Computed values

Q: What does PBEsol+SOC give for K6CuSi2O8 [P-1]?
A: The calculated ε(lowest unoccupied) − ε(highest occupied) is 0.659 eV.

Q: What does BEEF-vdW give for a Sc_{Ti} center (site 2 of 2) in triclinic C3MoTi2W [P1] (1 out of 8) (remark: doubtful: it includes the strain energy of another functional's geometry)?
A: The ΔE_sub is 0.59 eV.

Task: estimate the GGA-PBEsol result for the (010) surface plane of monoclinic FSeTl3 [P21/m] (film 8.4 angstroms in thickness).
Answer: calculated bandgap 1.53 eV

Task: estimate the HSE result for orthorhombic Br2I2K2Te [Fmmm].
Answer: Debye temperature ΘD from the average sound velocity 104.1 K

Task: estimate the GGA-PBEsol result for the (110) surface of Si3C2Ge [Pmn21] (8.9 Å film).
Answer: surface energy per unit area 1.83 J m⁻²

Q: What does vdW-DF2 give for the (10-10) surface plane of hexagonal GeNi6Zn2 [P-62m] (film 5.9 angstroms in thickness)?
A: The electronic density of states near the Fermi level (within about 0.2 eV) is 0.937 states/eV per atom.

Q: What does HSE give for the (001) surface plane of monoclinic Cu4Hf2Ni3 [C2/m] (film 12.0 angstroms in thickness)?
A: The electronic density of states near the Fermi level (within about 0.2 eV) is 0.330 states/eV per atom.

Task: estimate the GGA-PBEsol result for the (11-20) surface plane of trigonal Al3Cu2 [P-3m1] (film 4.1 angstroms in thickness).
Answer: electronic density of states near the Fermi level (within about 0.2 eV) 0.341 states/eV per atom

Task: estimate the HSE result for the (101) surface plane of tetragonal NiPd5 [P4/mmm] (film 10.6 angstroms in thickness) (remark: doubtful: it includes the strain energy of another functional's geometry).
Answer: surface energy per unit area 1.32 J m⁻²

Q: What does GGA-PBEsol give for the (11-20) surface plane of trigonal Ba2CdO2S2Zn [P3m1] (film 10.2 angstroms in thickness)?
A: The CBM depth below vacuum is 2.24 eV.

Q: What does BEEF-vdW give for a (100) film of Y2Mo2Ge2C (about 9 Å thick (on the ordered crystal's own axes), with Nb for the outermost Mo)?
A: The work function Φ is 3.58 eV.

Task: estimate the HISS result for the (010) surface plane of monoclinic InNbO6Sr2 [P21/c] (film 8.6 angstroms in thickness).
Answer: IP 7.29 eV

Task: estimate the GGA-PBEsol result for orthorhombic AgCl2I2LiTl2 [Pmm2].
Answer: volume 30.2 A^3/atom

Task: estimate the r²SCAN result for a Fe_{Ru} center in tetragonal Co3Cu2RuTi6 [P4mm] (1 out of 4) (remark: doubtful).
Answer: electronic density of states near the Fermi level (within about 0.4 eV) 0.730 states/eV per atom, electron spin polarization in an energy window around EF 23.00 % and maximum site-projected spin moment 1.504 μB

Q: What does BEEF-vdW give for monoclinic Co4FePd3 [Pm]?
A: The electronic density of states near the Fermi level (within about 0.4 eV) is 1.041 states/eV per atom, the electron spin polarization in an energy window around EF is -72.90 % and the maximum site-projected spin moment is 2.919 μB.

Task: estimate the GGA-PBEsol result for a neutral Sb vacancy in TiSbTe [C2/m] (30-atom cell, from the pure elements).
Answer: E_form 1.25 eV